Calculations on Ir2Si [Pnma] (r2SCAN structure, axes b < a < c) with r2SCAN + Boltzmann transport with a constant mean free path (remark: this method missed its lab check; the bands' parts of the mean Hall coefficient nearly cancel, so unequal scattering could change even its sign) yield an apparent carrier concentration from the magnitude of the mean Hall coefficient at 295 K of 22.4 ×10²² cm⁻³ and a carrier Hall mobility normalised to a mean free path of 1 nm at 295 K of 0.160 cm²/Vs. With DFT-PBEsol, we obtain for t-Hf0.5Zr0.5O2:La (P42/nmc) with 18.8% La on the cation sublattice and 4.69% charge-compensating V_O on the O sublattice (fully relaxed, single Hf13Zr13La6O61 SQS) (remark: the same calculation in r2SCAN+rVV10 missed its lab check; the tetragonal cell is distorted, and is tetragonal only on average; nearer to cubic than to tetragonal) a mean static dielectric constant at fixed strain of 30.7, a smallest principal component of the clamped static dielectric tensor of 25.7, an intermediate principal value of the clamped static dielectric tensor of 31.8 and a maximum principal static dielectric constant, strain-clamped of 34.7. Calculations on Ni at the Mo position in 2H-MoS2 [P63/mmc] (atoms exchanged with reservoirs of the pure elements) with DFT-HSE06 (remark: a lower state may be missing; a hybrid suits this metal reservoir poorly; not checked against measurements) yield a formation energy (E_F = E_g/2) of 4.65 eV, a preferred defect charge q with the electron chemical potential at mid-gap of -1 e, a charge-state -1 formation energy (E_F at the VB maximum) of 5.38 eV and a charge-state -2 formation energy (E_F at the VB maximum) of 6.66 eV. Calculations on the reaction O-SiH3* + H2O → O-SiH2(OH)* + H2 (co-reactant's ligand exchange; following O-H* + SiH3(NiPr2) → O-SiH3* + HNiPr2; the grafted Si is bonded to one O of the surface) on α-cristobalite SiO2(101) surface with a single-silanol density of 4.9 nm⁻² (in-plane supercell area 1.63 nm²) with RPBE//r2SCAN+rVV10 (remark: r2SCAN+rVV10 missed its lab check on barriers) yield an activation barrier relative to the adsorbed state of 1.51 eV, an apparent barrier referenced to separated reactants of 1.13 eV and a reverse barrier height with respect to the products in their adsorbed state of 2.10 eV. With B2GP-PLYP-D3(BJ)//ωB97X-D3(BJ), we obtain for the gas-phase dissociative electron attachment e⁻ + SnCl3(OEt) → SnCl3 + OEt⁻ (remark: not checked against measurements) a minimum energy thermochemically required for the reaction at 0 K of 1.50 eV. Calculations on O interstitial in 1:3:6 (In:Ga:Zn) amorphous In-Ga-Zn oxide (site geometry at q = 0: peroxide, O(1)–Ga 1.92 Å, O(1)–Zn 2.23 Å, O(2)–Ga 1.92, 1.94 Å) with HSE06 (relaxed in HSE06) (remark: a learned potential made the glass; not checked against measurements, and a related check on crystals missed; one site in one model; a lower form of another sort isn't counted) yield an effective correlation energy U_eff of -1.11 eV. Calculations on interstitial H next to interstitial N in monoclinic HfO2 [P21/c] (charge +1, spin 1/2, about C1 symmetry, nucleus: Hf with 7 O at 2.03 to 2.30 Å and 1 N at 2.86 Å, 2.86 Å from the atom with the most spin) with PBEsol on HSE06 geometries (remark: this charge is never the stable one; the isotropic part lacks core polarization) yield a ¹⁷⁷Hf isotropic hyperfine parameter a_iso of 19.0 MHz and a dipolar ¹⁷⁷Hf hyperfine coupling constant T (A∥ = a_iso + 2T) of 1.84 MHz. Calculations on Re at a substitutional site in diamond cubic Si [Fd-3m] (net magnetization 2 μB (q = +1), 1 μB (q = 0)) with DFT-r2SCAN (remark: one charge would lose its carrier to a band; such values missed their lab check) yield a lattice relaxation energy in charge state +1, starting from the relaxed structure of charge state 0 of 0.04 eV, a Huang-Rhys parameter for charge state +1, from the relaxed geometry of charge state 0 of 1.2, a 1D effective phonon energy ħΩ, charge +1, +1/0 CCD of 34 meV, a lattice relaxation energy in charge state 0, starting from the relaxed structure of charge state +1 of 0.05 eV, a Huang-Rhys parameter for charge state 0, from the relaxed geometry of charge state +1 of 1.3 and a 1D effective phonon energy ħΩ, charge 0, +1/0 CCD of 35 meV.